orthorhombic RbKMg$_2$BiSb (space group Pmm2) by r2SCAN (remark: doubtful: it includes the strain energy of another functional's geometry) => energy relative to the Imm2 order -0.258 meV/atom